Si(111) covered by 1 ML H (one per top Si atom), etch step (*Si)GeBr3 + HF(g) → *SiH + GeBr3F(g) (HF breaking the last Ge-Si back bond), simulation cell with a 1.15 nm² cross-section parallel to the surface; r²SCAN+rVV10; length of the Si–H bond formed in the reaction, in the product geometry 1.50 Å